Compound, Space group, Functional, Remark, Formation energy per atom [eV/atom]
copper tantalum germanide CuTaGe, "I4/mmm, No. 139", r2SCAN+SOC, -, -0.2
Nb6VPt, Pm-3, vdW-DF-cx, -, -0.2
GaAl2P2Sb, I-4m2, rSCAN, -, -0.4
AgCuZnPbTe4, I-4, HSE, doubtful: it includes the strain energy of another functional's geometry, -0.3
LuScTiCo3, C2/m, r²SCAN, doubtful, -0.3
Ti-Mo-Al compound Ti₂MoAl₂, "Amm2, No. 38", AM05, doubtful: it includes the strain energy of another functional's geometry, -0.2
In2SnTe3S2, P1, PBEsol+D3, doubtful: it includes the strain energy of another functional's geometry, -0.2
CsLiZnSe2, I-4m2, MACE-MPA-0+D3(BJ) (machine-learned potential), -, -1.1
Ca-Zn-Ag compound CaZn₂Ag₂, "I4/mmm, No. 139", HSE, doubtful: it includes the strain energy of another functional's geometry, -0.2
Pd-Cu-In compound PdCu₂In, "P4/mmm, No. 123", GGA-PBEsol, -, -0.2
Hf3CuAl3Si2, P-62m, SCAN+rVV10, -, -0.6
La₂AsSe, "P4/mmm, No. 123", HSE, -, -2.1
Ga₅InBP₇, "R3m, No. 160", r²SCAN, -, -0.3
HgAt₂, "P4₂/nmc, No. 137", DFT-LDA, -, -0.4
silver nickel indium antimonide AgNi₂InSb, "P3m1, No. 156", HSE, doubtful: it includes the strain energy of another functional's geometry, -0.2
barium gold silicide Ba₂AuSi, "R3m, No. 160", HSE, -, -0.5